Simulation summary

amorphous SiO2 covered with Si-CH3 at 4.1 per 100 Å², one impact of a neutral 50 eV Ar atom, normally incident, straight-line path 0.98 Å from one H at a height of 1.2 Å above the top and 1.54 Å from a second H at a height of 1.4 Å above the top, Ts = 0 K, depth positive into the host from its highest atom, negative above
functional: r2SCAN molecular dynamics
remark: the total energy wasn't well conserved; one trajectory, not a mean; a learned potential made the glass
Ek(slab) after 0.8 fs: 0.00 eV
Ek(slab) after 5 fs: 0.00 eV
Ek(slab) after 9.2 fs: 0.09 eV
Ek(slab) after 13.6 fs: 1.17 eV
Ek(slab) after 18 fs: 3.31 eV
Ek(slab) after 22.8 fs: 5.40 eV

surface reaction Mo(C6H6)(CO)3* → Mo(cyclo[CCHCHCHCHCH])(CO)3* + H* on Mo(110) with a preadsorbed NH coverage of 9.1 per nm², slab area 1.75 × 10⁻¹⁴ cm² per cell
functional: rev-vdW-DF2
remark: this method missed its lab check on clean surfaces' barriers; the barrier may be too high, as the path starts above the reactants' lowest state; counts from the reactant's rearranged layer; the top may be too high, as its layer is in a higher form than the reactant's; it binds differently on the clean surface
TS energy shift, covered minus clean surface, gas-referenced: 1.90 eV

interstitial H near the interface of amorphous La2O3 on amorphous SiO2, 2.4 Å into the amorphous SiO2 from interface 1, bonded to 1 O at charge +1, bonded to 1 Si at charge -1
functional: DFT-HSE06
remark: one site in one model; shallow levels aren't counted; includes a wider rearrangement of the stack
stable charge state at the VBM of amorphous La2O3: 1 e
equilibrium charge state at EF = EC in a-La2O3: -1 e

cubic RuSi (Pm-3m, No. 221), vacancy-assisted Pt migration, substitutional on the Ru site, paired with a Ru vacancy, chemical potentials limited by the elemental phases or spontaneous vacancy formation, competing compounds neglected
functional: optB86b-vdW on r2SCAN geometries
remark: the same calculation in r2SCAN missed its lab check; may not be converged with the cell's size; an upper bound; diffusion in real samples may be far faster
activation energy for diffusion including vacancy formation in the ruthenium-rich limit: 4.74 eV
activation energy for diffusion including vacancy formation in the silicon-rich limit: 4.14 eV

*SiHC(CH3)(NCH3)2 → *SiC(CH3)(NCH3)2 + *H over Ni(111)
functional: harmonic transition-state theory on optB88-vdW//rev-vdW-DF2
remark: the same calculation in rev-vdW-DF2 missed its lab check on barriers; the saddle is mainly another motion than the bond's breaking; further bonds break past the saddle
base-10 logarithm of the forward reaction rate constant in s⁻¹ at 200 °C: 11.9
base-10 logarithm of the forward reaction rate constant in s⁻¹ at 300 °C: 12.0
base-10 logarithm of the forward reaction rate constant in s⁻¹ at 400 °C: 12.2
log10 kb (s⁻¹ per site, unit coverages) at 300 °C: 11.4

interstitial N in the Ru(10-11) subsurface, 3 N adatoms per cell (4.5 nm⁻²), the most weakly bound one moved to its preferred site between 2.15 and 4.3 Å deep while the rest remain adsorbed
functional: BEEF-vdW on rescaled rev-vdW-DF2 geometries
remark: the same calculation in rev-vdW-DF2 missed its lab check on pure metals
energy difference ΔE with respect to N at the surface adsorption site: 2.45 eV

a single Sn adatom at an A step (with a square microfacet) of Hf(0001)
functional: transition-state theory on RPBE with PBEsol's prefactor
remark: the same calculation in r2SCAN+rVV10 missed its lab check on barriers; the slab's magnetism may be an artefact
edge-diffusion jump rate per path along the base of the step at 25 °C: 7.3e+06 s⁻¹
edge-diffusion jump rate per path along the base of the step at 100 °C: 9e+07 s⁻¹
edge-diffusion jump rate per path along the base of the step at 250 °C: 1.6e+09 s⁻¹
edge-diffusion jump rate per path along the base of the step at 400 °C: 7.7e+09 s⁻¹

non-crystalline In-Zn oxide of metal composition In:Zn = 1:2, O atom (bonded to 1 In and 3 Zn; 1.79 Å from the defect) at an O vacancy (charge +2; the missing O was bonded to 1 In and 3 Zn; nearest metals Zn at 1.6 Å, Zn at 2.2 Å, Zn at 2.2 Å, In at 3.2 Å and In at 3.3 Å)
functional: HSE06 on r2SCAN geometries
remark: such values missed their lab check; a learned potential made the glass; includes a lasting rearrangement of the glass
¹⁷O quadrupole coupling constant (C_Q): -2.95 MHz

Ir(111) (clean), band of the antisymmetric N-C stretch of CH3 bonded to N (mixed with the rock of CH3 bonded to N; the higher in wavenumber of 2 such; one mode per cell) at the reacting site before the step SiMe3* → SiMe2* + Me* (earlier: SiMe3(NMe2) dissociates at its bond to NMe2), computational cell 1.0 nm² in area
functional: rev-vdW-DF2
average bond length for the stretching mode: 1.476 Å

an antiparallel bilayer of MgCl2 on PtS2 sliding from AbC AcB to AbC BaC stacking, sites lettered from the bottom, anions in capitals, strained to a common lattice
functional: optB86b-vdW
remark: not checked against measurements; this method probably binds layers somewhat too strongly
Eb in AbC AcB stacking: 17.87 meV/Å^2
interlayer sliding energy barrier Eb from AbC AcB stacking order: 13.19 meV per unit cell
interlayer sliding barrier per area (AbC AcB start): 1.195 meV/Å^2
interlayer sliding energy barrier Eb from AbC BaC stacking order: 11.25 meV per unit cell

gaseous SiHFClI, name: chlorofluoroiodosilane
functional: binary-encounter-Bethe (BEB) theory on G0W0 levels//ωB97X-D3(BJ)
remark: not checked against measurements
electron energy at the peak of the ionisation cross section: 68 eV

amorphous In-Ga-Zn oxide (In:Ga:Zn = 2:3:1), In atom (bonded to 6 O; 3.68 Å from the defect) at interstitial H (charge -1; as H on metal; nearest metals Ga at 1.9 Å, Ga at 2.0 Å, In at 2.0 Å, Zn at 2.6 Å and In at 3.3 Å)
functional: HSE06 on r2SCAN geometries
remark: such values missed their lab check, which had only other elements; a learned potential made the glass; usually not the lowest form at this charge
QCC C_Q for In-115: 107 MHz

V_O + S near the interface of a-HfO2 on a-In2O3, 0.6 Å deep in a-In2O3, measured from interface 1
functional: DFT-r2SCAN
remark: one site in one model; a lower state of another sort isn't counted; a lower structure may be missing; the passivant doesn't stay bonded at the defect; includes a wider rearrangement of the stack; not checked against measurements
passivation reaction energy (negative if exothermic) exchanging atoms with orthorhombic S8, Fermi level at mid-gap of amorphous In2O3: -1.70 eV
energy change on passivating with H2S and liberating H2 (negative if exothermic), EF at mid-gap of amorphous In2O3: -1.42 eV

Ge, Si–Ga complex (Si_Ge–Ga_Ge), at the measured lattice, charge -1, atom: Ge with 1 Ga at 2.43 Å and 3 Ge at 2.44 to 2.45 Å, 2.4 Å from the defect
functional: DFT-r2SCAN
Ge Bader charge q (ground state): -0.09 e
change in Ge Bader charge relative to the perfect crystal: -0.09 e

reaction Al(CH3)2Cl* → Al(CH3)2* + Cl* on Al-terminated θ-CuAl2(001) precovered with 8.2 Cl per nm², slab area 1.46 × 10⁻¹⁴ cm² per cell
functional: harmonic transition-state theory on r2SCAN+rVV10//rev-vdW-DF2
remark: the same calculation in rev-vdW-DF2 missed its lab check on clean surfaces' barriers; the surface itself rearranges; the layer rearranges into a higher form than its reference, and a lower one may exist; only an estimate, as no saddle converged; may be too fast, as any rise to the separated fragments isn't counted
base-10 logarithm of the forward reaction rate constant in s⁻¹ at 200 °C: -5.9
base-10 logarithm of the forward reaction rate constant in s⁻¹ at 300 °C: -3.1
base-10 logarithm of the forward reaction rate constant in s⁻¹ at 400 °C: -1.1
log₁₀ of the reaction probability per gas-surface collision at 300 °C, without blocking by the layer: -16.5

orthorhombic TiSi (Pnma, No. 62), substitutional Zr on the Ti site (Zr_Ti)
functional: DFT-r2SCAN
Zr Bader charge: 1.32 e
local magnetic moment on Zr: 0 μ_B
relaxation volume ΔV_rel: 6.5 Å3
minimum Zr-Si distance: 2.62 Å
minimum Zr-Ti distance: 3.19 Å

bare SnO2(110) in the rutile structure, ordered monolayer of the thiol C12H23F3S (R-SH → RS* + H*, R = 12,12,12-trifluorododecyl, H* on a surface anion), 2-molecule cell, 4.66 molecules/nm²
functional: optB88-vdW on rev-vdW-DF2 geometries
remark: this kind of calculation missed its lab check; sensitive to the slab's thickness; such changes were mostly too negative; may be far off, as the layer closes the slab's gap
coating-induced vacuum level shift without band bending: -0.66 eV

a-HfO2, one triplet O2 molecule, at one cell's bottleneck, in a ring of 4 Hf and 4 O atoms, centred 1.73 Å from the nearest atom of the undisturbed glass, closest contact O to O 2.17 Å, at the transition state
functional: r2SCAN+rVV10
remark: a learned potential made the glass; bonds of the glass change; the search can miss sites where the gas takes an electron or reacts; for the intact gas, which may also react with the glass; the gas is partly an ion, which semilocal DFT favours; some of the gas's spin passes to the glass; a lower path may be missing; the top is approximate, as no saddle converged
maximum guest harmonic frequency in the frozen-host approximation: 1130 cm-1
2nd highest harmonic frequency from the guest-only partial Hessian: 390 cm-1
guest harm. vib. freq. (3rd highest, glass fixed): 370 cm-1
harmonic vibrational frequency of the guest's 4th highest mode with the glass atoms frozen: 330 cm-1
harmonic vibrational frequency of the guest's 5th highest mode with the glass atoms frozen: 280 cm-1

amorphous In-Ga-Zn oxide (In:Ga:Zn = 1:4:1), O atom (neighbours Ga at 1.91 Å (which has 6 O), Zn at 1.99 Å (5 O), In at 2.10 Å (6 O)), defect-free, quenched sample 4
functional: LAK ΔSCF on r2SCAN geometries
remark: not checked against measurements; a learned potential made the glass
O 1s BE shift vs. mean O BE of the defect-free film: -1.02 eV

4H-SiC(11-20) with 3.7 O per nm² adsorbed onto the initially bare surface, reaction 1/2 O2(g) → O(surface), periodic surface cell, 1.07 nm² in area
functional: rev-vdW-DF2//r2SCAN+rVV10
remark: r2SCAN+rVV10 missed its lab check on metals; a lower structure may exist; a rebuilt layer, which a real surface needn't reach
mean reaction energy between zero coverage and this coverage: -4.03 eV
mean ΔE_rxn from 0.9 nm⁻² up to this coverage: -4.38 eV

amorphous In-Ga-Zn oxide (In:Ga:Zn = 5:1:6), O atom (neighbours In at 2.02 Å (which has 5 O), In at 2.08 Å (5 O), In at 2.17 Å (6 O), In at 2.58 Å (6 O)), defect-free, quenched sample 6
functional: HSE06 ΔSCF on r2SCAN geometries
remark: not checked against measurements; a learned potential made the glass
O 1s BE shift vs. mean O BE of the defect-free film: -0.14 eV

W (Im-3m), Y migration by the vacancy mechanism, on W's site, paired with a vacancy of W
functional: PBEsol on r2SCAN geometries
remark: the same calculation in r2SCAN missed its lab check on differences between solutes
diffusion activation energy at the equilibrium vacancy concentration: 4.86 eV
activation energy of diffusion at a fixed vacancy concentration: 1.44 eV

non-crystalline In-Zn oxide of metal composition In:Zn = 1:1, mean spectrum of 8 random O atoms, undefected host, quenched structure no. 6, broadening width 1 eV, energies corrected to reproduce the experimental peak in ZnO
functional: r2SCAN with a full core hole
remark: not checked against measurements; a learned potential made the glass
oxygen K-shell absorption cross-section σ at the spectrum's only peak: 1.04 Mb

Si, Li–Au complex (Li_i–Au_Si), charge +1, spin 3/2, about C3v symmetry, nucleus: Si with 4 Si at 2.34 to 2.40 Å and 1 Li at 2.45 Å, 4.02 Å from the atom with the most spin, mean of 3 alike
functional: r2SCAN on HSE06 geometries
remark: the ground state is unsure
net spin within the atom's Voronoi cell: 0.042 electrons